DFT (r2SCAN) run on Ru(Se2O5)(SeO4) (space group Cc) finished: mean Ru spin magnetic moment including the spin polarization it induces = 2 μB